Computed values

monoclinic Al7NiCo2Ru4 (C2/m) was studied in PBEsol, where its energy of formation equals -0.7 eV per atom.

Ta3NbO10 (Cm) was studied in evGW@r²SCAN, where its calculated band gap equals 3.8 eV.

orthorhombic VTi3O8 (Immm) (+0.75% (100) biaxial strain) was studied in HSE06, where its largest spin moment on one atom equals 0.982 μB.

Within PBEsol, monoclinic Sc3SiCP2N (Pm) is found to have an energy of formation of -1.0 eV per atom.